First-principles data

Crystal	System	Method	Remark	Result
Ca-Zr co-doped h-BN-like AlN (16.7% Ca, 16.7% Zr of cation sites), constrained to be planar	wz (0001) in-plane lattice, ε∥ = -1%, 1 SQS, Al32Ca8Zr8N48	r²SCAN+rVV10	not checked against measurements	a-axis length 3.273 Å; unit-cell edge c 4.752 Å
transition state of the gas-phase ligand exchange TaH3Cp2 + Al(CH3)3 → TaH2(CH3)Cp2 + AlH(CH3)2	singlet PES	ωB97X-D3(BJ)	-	d(Ta–H) of the breaking bond 2.31 Å; bond order (Mayer) of the Ta–H bond undergoing cleavage 0.35; d(Al–C) of the breaking bond 2.03 Å; bond order (Mayer) of the Al–C bond undergoing cleavage 0.81; forming Ta–C bond length 3.02 Å; BO_Mayer(Ta–C) of the forming bond 0.34